{"compound": "Mo₂Tc₅Ge₂", "space_group": "I4/mmm", "method": "DFT (r2SCAN)", "B_0 [GPa]": 272}
{"compound": "SrIr₂P₂", "space_group": "P3₂21", "method": "DFT (r2SCAN)", "B_0 [GPa]": 143}
{"compound": "Ca₃YCoHf₅Ti₆O₂₈", "space_group": "P1", "method": "r2SCAN+rVV10", "B_0 [GPa]": 195}
{"compound": "Tl₃MoF₆", "space_group": "P2₁/c", "method": "r2SCAN+U", "B_0 [GPa]": 34}
{"compound": "AgSbTe₃", "space_group": "R-3m", "method": "r2SCAN+D4", "B_0 [GPa]": 54}
{"compound": "cesium stannate", "space_group": "Cmcm", "method": "DFT (r2SCAN)", "B_0 [GPa]": 47}
{"compound": "HfTaW₃Re", "space_group": "R3m", "method": "DFT (r2SCAN)", "B_0 [GPa]": 262}
{"compound": "Ni₃Zn₄Ge₄", "space_group": "P-43m", "method": "DFT (r2SCAN)", "B_0 [GPa]": 109}
{"compound": "ZrPtBe", "space_group": "Pnma", "method": "DFT (r2SCAN)", "B_0 [GPa]": 169}
{"compound": "Mg₆Sn₂NH", "space_group": "Fm-3m", "method": "DFT (r2SCAN)", "B_0 [GPa]": 65}
{"compound": "NaMg7V2O9F", "space_group": "P4/mmm", "method": "DFT (r2SCAN)", "B_0 [GPa]": 150}
{"compound": "CoZn₃", "space_group": "R3", "method": "DFT (r2SCAN)", "B_0 [GPa]": 122}
{"compound": "Na6Lu8O12(O2)3", "space_group": "P21/c", "method": "DFT (r2SCAN)", "B_0 [GPa]": 107}
{"compound": "TiV₂O₆", "space_group": "Pnnm", "method": "r2SCAN+U", "B_0 [GPa]": 240}
{"compound": "orthorhombic lanthanum indate", "space_group": "Pnma", "method": "DFT (r2SCAN)", "B_0 [GPa]": 159}
{"compound": "TiV₃B₄", "space_group": "Pmm2", "method": "DFT-PBEsol", "B_0 [GPa]": 269}
{"compound": "LiSc₂CoC₄", "space_group": "Immm", "method": "DFT-PBEsol", "B_0 [GPa]": 166}
{"compound": "Li₄Al₈Nb₃VN₁₆", "space_group": "P2₁", "method": "DFT (r2SCAN)", "B_0 [GPa]": 142}
{"compound": "MgCdS2", "space_group": "I-42d", "method": "DFT (r2SCAN)", "B_0 [GPa]": 60}
{"compound": "Be₈GeSi₂As₂Se₇", "space_group": "Pmn2₁", "method": "DFT (r2SCAN)", "B_0 [GPa]": 80}
{"compound": "BaInO", "space_group": "Pmma", "method": "DFT-PBEsol", "B_0 [GPa]": 56}
{"compound": "BaTaO₃", "space_group": "Pm-3m", "method": "DFT (r2SCAN)", "B_0 [GPa]": 196}
{"compound": "C₁₂H₁₁BNF₃", "space_group": "P1", "method": "r2SCAN+rVV10", "B_0 [GPa]": 10}
{"compound": "Cu₃Al₂", "space_group": "P-3m1", "method": "DFT (r2SCAN)", "B_0 [GPa]": 125}
{"compound": "Pd3Au2Cd", "space_group": "P-3m1", "method": "DFT (r2SCAN)", "B_0 [GPa]": 153}
{"compound": "Bi2FeInO6", "space_group": "R3", "method": "r2SCAN+U", "B_0 [GPa]": 100}
{"compound": "BiInSe₃", "space_group": "R3m", "method": "r2SCAN+rVV10", "B_0 [GPa]": 35}
{"compound": "Se₈S", "space_group": "C2", "method": "DFT (r2SCAN)", "B_0 [GPa]": 13}
{"compound": "Bi₂O₂ICl", "space_group": "P4mm", "method": "r2SCAN+rVV10", "B_0 [GPa]": 44}
{"compound": "CaMnGe", "space_group": "Pnma", "method": "DFT (r2SCAN)", "B_0 [GPa]": 59}
{"compound": "NaSc₂PS₂", "space_group": "P-3m1", "method": "r2SCAN+rVV10", "B_0 [GPa]": 69}
{"compound": "Al3BC", "space_group": "P63/mmc", "method": "DFT (r2SCAN)", "B_0 [GPa]": 153}